Relaxed structures from a DFT study of AlH(CH3) adsorbed on Al/Rh-terminated RhAl(110) precovered with 7.9 CH3 per nm²

They can include metastable forms and reference structures, such as a clean host or a free molecule. Learned potentials proposed many of the starting structures, and made any amorphous part.

A slab (Al33C9H28Rh32), relaxed in rev-vdW-DF2 with the first 32 atoms held:
102
Lattice="10.3569 0 0 -3.4523 9.7646 0 0 0 25" pbc="T T F"
Rh 0.863 1.221 6
Al 3.452 1.221 6
Rh 6.042 1.221 6
Al 8.631 1.221 6
Al 0 3.662 6
Rh 2.589 3.662 6
Al 5.178 3.662 6
Rh 7.768 3.662 6
Rh -0.863 6.103 6
Al 1.726 6.103 6
Rh 4.315 6.103 6
Al 6.905 6.103 6
Al -1.726 8.544 6
Rh 0.863 8.544 6
Al 3.452 8.544 6
Rh 6.042 8.544 6
Al 0 0 8.114
Rh 2.589 0 8.114
Al 5.178 0 8.114
Rh 7.768 0 8.114
Rh -0.863 2.441 8.114
Al 1.726 2.441 8.114
Rh 4.315 2.441 8.114
Al 6.905 2.441 8.114
Al -1.726 4.882 8.114
Rh 0.863 4.882 8.114
Al 3.452 4.882 8.114
Rh 6.042 4.882 8.114
Rh -2.589 7.324 8.114
Al 0 7.324 8.114
Rh 2.589 7.324 8.114
Al 5.179 7.324 8.114
Rh 0.849 1.215 10.147
Rh 7.773 3.652 10.149
Rh 6.029 1.213 10.213
Al 8.605 1.2 10.216
Al 0.007 3.67 10.177
Rh 2.567 3.686 10.177
Al 5.179 3.653 10.231
Rh -0.862 6.116 10.236
Rh 4.34 6.096 10.215
Rh 0.864 8.541 10.224
Rh 6.055 8.525 10.238
Al 3.476 1.203 10.263
Al 1.751 6.132 10.259
Al 6.912 6.11 10.27
Al -1.726 8.537 10.273
Al 3.43 8.562 10.342
Rh -0.818 2.497 12.193
Al 0.023 0.062 12.34
Al 1.774 2.385 12.252
Rh 4.344 2.473 12.279
Rh 0.89 4.843 12.328
Rh 6.059 4.834 12.29
Al 8.595 4.855 12.251
Rh -0.877 9.762 12.29
Rh 7.83 0.114 12.382
Al 6.918 2.445 12.359
Al 3.466 4.844 12.398
Al 0.022 7.335 12.396
Rh 2.604 7.281 12.402
Al 5.173 7.36 12.393
Rh 7.773 7.3 12.471
Al 1.753 9.744 13.104
H 1.02 5.029 13.966
Al -0.084 3.519 14.22
C 1.718 0.497 14.264
C 3.731 3.315 14.257
C 6.696 4.19 14.301
C -1.224 7.058 14.289
C 6.376 7.411 14.269
H -0.118 7.092 14.435
H 5.271 7.416 14.423
C 8.154 0.398 14.522
H 3.65 4.387 14.538
H 0.719 0.128 14.56
H 1.715 1.545 14.604
H 6.745 3.124 14.597
C 2.818 7.031 14.562
H 2.826 2.864 14.679
H 7.647 4.621 14.655
H -1.502 6.095 14.74
H 9.188 0.6 14.826
H 4.594 2.942 14.815
H 6.717 6.537 14.824
H 6.69 8.322 14.79
H 7.555 1.228 14.916
H 5.883 4.63 14.894
H 3.555 6.27 14.867
H -1.609 7.867 14.913
H -1.006 9.737 14.891
H 1.858 6.73 15
H 3.117 7.979 15.017
H 4.373 9.238 15.01
C 4.91 0.108 15.098
H 4.282 0.972 15.35
H 0.934 8.97 15.459
H 5.836 0.19 15.684
C -0.15 3.394 16.175
H -0.657 2.476 16.509
H 0.864 3.403 16.605
H -0.693 4.252 16.603

A slab (Al33C9H28Rh32), relaxed in rev-vdW-DF2 with the first 32 atoms held:
102
Lattice="10.3569 0 0 -3.4523 9.7646 0 0 0 25" pbc="T T F"
Rh 0.863 1.221 6
Al 3.452 1.221 6
Rh 6.042 1.221 6
Al 8.631 1.221 6
Al 0 3.662 6
Rh 2.589 3.662 6
Al 5.178 3.662 6
Rh 7.768 3.662 6
Rh -0.863 6.103 6
Al 1.726 6.103 6
Rh 4.315 6.103 6
Al 6.905 6.103 6
Al -1.726 8.544 6
Rh 0.863 8.544 6
Al 3.452 8.544 6
Rh 6.042 8.544 6
Al 0 0 8.114
Rh 2.589 0 8.114
Al 5.178 0 8.114
Rh 7.768 0 8.114
Rh -0.863 2.441 8.114
Al 1.726 2.441 8.114
Rh 4.315 2.441 8.114
Al 6.905 2.441 8.114
Al -1.726 4.882 8.114
Rh 0.863 4.882 8.114
Al 3.452 4.882 8.114
Rh 6.042 4.882 8.114
Rh -2.589 7.324 8.114
Al 0 7.324 8.114
Rh 2.589 7.324 8.114
Al 5.179 7.324 8.114
Rh 0.859 1.203 10.161
Rh 6.035 1.222 10.237
Al 8.617 1.194 10.225
Al 0.001 3.661 10.177
Rh 2.556 3.69 10.177
Rh 7.733 3.668 10.205
Rh -0.837 6.087 10.173
Al 1.736 6.141 10.235
Rh 4.33 6.096 10.233
Al -1.709 8.547 10.25
Rh 6.067 8.511 10.212
Rh 0.857 8.554 10.197
Al 3.478 1.213 10.273
Al 5.176 3.671 10.267
Al 6.905 6.102 10.271
Al 3.433 8.576 10.328
Rh -0.797 2.502 12.207
Al 8.617 4.909 12.242
Rh 2.601 0.025 12.343
Rh 7.845 0.091 12.343
Al 1.756 2.393 12.264
Rh 4.311 2.491 12.285
Rh 0.84 4.902 12.306
Al 3.41 4.859 12.347
Rh -2.528 7.351 12.298
Al 0 0.009 12.402
Al 6.915 2.455 12.39
Rh 2.541 7.311 12.375
Al 5.136 7.324 12.364
Al 0 7.377 12.373
Rh 6.065 4.9 12.466
Al 5.239 0.042 13.129
H 0.95 5.13 13.94
C 3.472 3.297 14.202
Al -0.054 3.567 14.219
C 6.759 3.722 14.292
C 5.564 6.216 14.253
C -1.62 6.948 14.275
C 8.778 0.042 14.367
C 2.172 0.413 14.446
H 7.124 2.676 14.429
H 5.18 7.249 14.41
H 2.51 2.887 14.546
H 3.416 4.366 14.496
C 2.53 7.139 14.545
H -1.695 5.903 14.619
H -0.604 7.27 14.583
H 6.378 9.541 14.608
H 1.281 1.017 14.693
H 7.558 4.326 14.744
H 4.246 2.855 14.838
H 4.832 5.607 14.795
H 6.515 6.203 14.785
H 3.039 0.915 14.875
H 8.599 1.006 14.855
H 5.871 3.793 14.926
H 2.777 6.125 14.882
H -2.315 7.556 14.87
H 4.72 9.039 14.869
H -1.396 9.211 14.947
H 1.537 7.366 14.954
H 3.241 7.837 14.999
C 5.377 0.336 15.125
H 5.157 1.376 15.408
H 6.393 0.126 15.485
H 1.237 9.461 15.7
C -0.119 3.478 16.178
H -0.649 2.583 16.537
H 0.899 3.461 16.599
H -0.629 4.365 16.591

A slab (Al33C9H28Rh32), relaxed in rev-vdW-DF2 with the first 32 atoms held:
102
Lattice="10.3569 0 0 -3.4523 9.7646 0 0 0 25" pbc="T T F"
Rh 0.863 1.221 6
Al 3.452 1.221 6
Rh 6.042 1.221 6
Al 8.631 1.221 6
Al 0 3.662 6
Rh 2.589 3.662 6
Al 5.178 3.662 6
Rh 7.768 3.662 6
Rh -0.863 6.103 6
Al 1.726 6.103 6
Rh 4.315 6.103 6
Al 6.905 6.103 6
Al -1.726 8.544 6
Rh 0.863 8.544 6
Al 3.452 8.544 6
Rh 6.042 8.544 6
Al 0 0 8.114
Rh 2.589 0 8.114
Al 5.178 0 8.114
Rh 7.768 0 8.114
Rh -0.863 2.441 8.114
Al 1.726 2.441 8.114
Rh 4.315 2.441 8.114
Al 6.905 2.441 8.114
Al -1.726 4.882 8.114
Rh 0.863 4.882 8.114
Al 3.452 4.882 8.114
Rh 6.042 4.882 8.114
Rh -2.589 7.324 8.114
Al 0 7.324 8.114
Rh 2.589 7.324 8.114
Al 5.179 7.324 8.114
Rh 0.846 1.225 10.159
Al 3.452 1.226 10.247
Rh 6.076 1.203 10.235
Rh 7.75 3.646 10.183
Al 0.016 3.67 10.198
Rh 2.59 3.672 10.202
Rh -0.83 6.074 10.177
Rh 4.314 6.111 10.208
Al -1.721 8.539 10.224
Rh 6.048 8.541 10.241
Rh 0.842 8.565 10.179
Al 8.625 1.197 10.256
Al 5.147 3.673 10.306
Al 1.77 6.111 10.252
Al 6.894 6.09 10.258
Al 3.468 8.547 10.286
Rh -0.792 2.511 12.232
Al 0.071 0.038 12.339
Al 1.791 2.426 12.283
Rh 0.914 4.886 12.348
Al 8.558 4.879 12.289
Rh -2.526 7.312 12.287
Al 0.014 7.309 12.327
Rh 2.585 7.347 12.303
Rh -0.881 9.724 12.274
Rh 4.294 2.373 12.366
Al 6.891 2.434 12.398
Rh 6.012 4.887 12.361
Al 5.182 7.302 12.383
Al 1.702 9.727 12.355
Rh 7.857 0.014 12.499
Al 3.493 4.889 13.195
H 0.646 5.417 13.886
Al -0.012 3.598 14.238
C 1.724 0.32 14.282
C 7.393 1.331 14.289
C -1.881 6.98 14.348
C 1.819 8.026 14.289
C 5.07 8.584 14.31
H 7.018 2.368 14.443
H 5.433 7.536 14.422
C 4.266 2.005 14.505
C 6.381 4.755 14.492
H 1.719 1.368 14.616
H 0.854 7.641 14.65
H 1.833 9.089 14.597
H -2.698 9.664 14.601
H -1.746 5.944 14.689
H -1.006 7.544 14.695
H 6.676 0.716 14.847
H 4.252 0.95 14.797
H 8.363 1.336 14.796
H 7.37 4.349 14.764
H 5.856 9.18 14.793
H 3.353 2.452 14.91
H 6.321 5.757 14.929
H 7.604 7.39 14.879
H 2.591 7.519 14.877
H 4.165 8.637 14.92
H -0.969 9.551 14.869
H 5.119 2.481 14.995
H 5.62 4.136 14.967
C 3.334 5.152 15.193
H 2.298 5.414 15.457
H 3.976 5.987 15.524
H 3.623 4.285 15.805
C -0.039 3.483 16.193
H -0.656 2.644 16.551
H 0.982 3.347 16.584
H -0.439 4.411 16.634

A slab (Al33C9H28Rh32), relaxed in rev-vdW-DF2 with the first 32 atoms held:
102
Lattice="10.3569 0 0 -3.4523 9.7646 0 0 0 25" pbc="T T F"
Rh 0.863 1.221 6
Al 3.452 1.221 6
Rh 6.042 1.221 6
Al 8.631 1.221 6
Al 0 3.662 6
Rh 2.589 3.662 6
Al 5.178 3.662 6
Rh 7.768 3.662 6
Rh -0.863 6.103 6
Al 1.726 6.103 6
Rh 4.315 6.103 6
Al 6.905 6.103 6
Al -1.726 8.544 6
Rh 0.863 8.544 6
Al 3.452 8.544 6
Rh 6.042 8.544 6
Al 0 0 8.114
Rh 2.589 0 8.114
Al 5.178 0 8.114
Rh 7.768 0 8.114
Rh -0.863 2.441 8.114
Al 1.726 2.441 8.114
Rh 4.315 2.441 8.114
Al 6.905 2.441 8.114
Al -1.726 4.882 8.114
Rh 0.863 4.882 8.114
Al 3.452 4.882 8.114
Rh 6.042 4.882 8.114
Rh -2.589 7.324 8.114
Al 0 7.324 8.114
Rh 2.589 7.324 8.114
Al 5.179 7.324 8.114
Rh 0.842 1.234 10.177
Rh 6.05 1.222 10.221
Al -0.01 3.642 10.225
Rh 2.563 3.683 10.176
Rh 7.748 3.662 10.238
Rh -0.837 6.08 10.172
Al 1.728 6.123 10.185
Rh 4.353 6.096 10.207
Al -1.732 8.539 10.231
Rh 6.066 8.525 10.219
Rh 0.857 8.576 10.186
Al 3.455 1.203 10.265
Al 8.627 1.202 10.304
Al 5.183 3.64 10.277
Al 6.905 6.074 10.271
Al 3.452 8.578 10.259
Al 3.476 4.849 12.242
Rh 2.544 7.282 12.24
Rh 4.273 2.368 12.286
Al -1.686 4.89 12.326
Rh 0.879 4.888 12.304
Rh 7.784 7.253 12.291
Al -0.005 7.372 12.262
Rh -0.934 9.693 12.285
Al 0.005 0.014 12.411
Al 1.771 2.445 12.361
Al 6.929 2.373 12.393
Rh -0.788 2.472 12.355
Al 5.168 7.284 12.396
Rh 4.31 9.688 12.4
Rh 6.034 4.829 12.483
Al 1.723 9.682 13.124
H 0.577 4.791 13.92
C 3.248 2.785 14.228
Al 1.819 6.186 14.235
C 1.488 0.02 14.262
C 6.529 3.475 14.279
C 5.344 5.972 14.297
C -1.82 6.617 14.274
H 6.987 2.467 14.429
H 4.977 7.013 14.436
C -0.708 2.572 14.525
H 2.165 2.786 14.473
H -3.046 9.738 14.525
H 3.571 3.77 14.604
H -1.784 5.561 14.602
H -0.846 7.04 14.583
C 4.49 9.413 14.552
H 1.832 0.933 14.756
H 5.57 3.421 14.798
H 7.217 4.128 14.828
H 4.546 5.373 14.759
H -1.525 8.922 14.765
H 9.058 1.756 14.95
H 3.695 2.006 14.855
H 0.315 2.484 14.912
H -1.098 3.524 14.907
H 6.234 5.906 14.929
H 7.763 7.112 14.876
H 3.887 8.576 14.917
H 5.524 9.255 14.892
H 7.564 0.553 15.044
C 1.455 9.701 15.127
H 0.387 9.686 15.39
H 5.35 0.833 15.596
H 1.924 8.836 15.619
C 1.895 6.106 16.194
H 1.998 5.06 16.526
H 0.965 6.503 16.634
H 2.732 6.686 16.61

A slab (Al32C8H24Rh32), relaxed in rev-vdW-DF2 with the first 32 atoms held:
96
Lattice="10.3569 0 0 -3.4523 9.7646 0 0 0 25" pbc="T T F"
Rh 0.863 1.221 6
Al 3.452 1.221 6
Rh 6.042 1.221 6
Al 8.631 1.221 6
Al 0 3.662 6
Rh 2.589 3.662 6
Al 5.178 3.662 6
Rh 7.768 3.662 6
Rh -0.863 6.103 6
Al 1.726 6.103 6
Rh 4.315 6.103 6
Al 6.905 6.103 6
Al -1.726 8.544 6
Rh 0.863 8.544 6
Al 3.452 8.544 6
Rh 6.042 8.544 6
Al 0 0 8.114
Rh 2.589 0 8.114
Al 5.178 0 8.114
Rh 7.768 0 8.114
Rh -0.863 2.441 8.114
Al 1.726 2.441 8.114
Rh 4.315 2.441 8.114
Al 6.905 2.441 8.114
Al -1.726 4.882 8.114
Rh 0.863 4.882 8.114
Al 3.452 4.882 8.114
Rh 6.042 4.882 8.114
Rh -2.589 7.324 8.114
Al 0 7.324 8.114
Rh 2.589 7.324 8.114
Al 5.179 7.324 8.114
Rh 0.843 1.234 10.178
Rh 6.044 1.22 10.228
Al 0.01 3.672 10.216
Rh 2.599 3.655 10.151
Rh 7.737 3.666 10.244
Rh -0.871 6.097 10.157
Al 1.727 6.122 10.199
Rh 4.36 6.085 10.211
Al -1.736 8.533 10.233
Rh 6.07 8.53 10.207
Rh 0.842 8.585 10.196
Al 3.45 1.2 10.266
Al 8.633 1.222 10.29
Al 5.178 3.643 10.281
Al 6.901 6.077 10.269
Al 3.444 8.563 10.259
Rh 0.895 4.914 12.179
Rh 2.57 7.328 12.2
Rh 4.26 2.37 12.284
Rh -0.759 2.55 12.331
Al -1.692 4.91 12.345
Al 3.405 4.885 12.277
Rh 7.763 7.247 12.284
Al 0.032 7.316 12.31
Rh -0.945 9.659 12.277
Al 0.001 0.032 12.403
Al 6.928 2.401 12.394
Al 1.771 2.45 12.352
Al 5.183 7.316 12.364
Rh 4.346 9.744 12.36
Rh 5.981 4.841 12.476
Al 1.731 9.734 12.969
C 3.197 2.713 14.229
C -1.801 6.425 14.216
C -2.005 9.682 14.244
C 6.468 3.529 14.275
C 5.157 5.996 14.252
H 4.714 7.018 14.347
H 6.942 2.528 14.43
H 0.373 0.026 14.513
H 2.11 2.68 14.466
C -0.488 2.893 14.468
H -1.651 5.358 14.492
C 4.656 9.542 14.517
H 3.488 3.697 14.626
H -0.867 6.903 14.562
H 1.925 0.763 14.749
H 0.12 3.77 14.742
H 4.362 5.374 14.689
H -1.7 8.754 14.729
H 3.652 1.927 14.844
H 5.504 3.444 14.782
H 7.124 4.207 14.836
H 5.591 9.048 14.823
H -0.017 2.007 14.914
H 8.886 3.013 14.939
H 6.014 5.986 14.934
H 7.732 6.78 14.851
H 3.836 8.96 14.945
H 8.106 0.778 14.968
C 1.474 9.474 14.96
H 0.41 9.535 15.227
H 1.831 8.479 15.277
H 5.475 0.463 15.55
